Calculated properties

- CrB-type ZrAl in Cmcm: optB86b-vdW cell volume per atom 19.5 Å^3/atom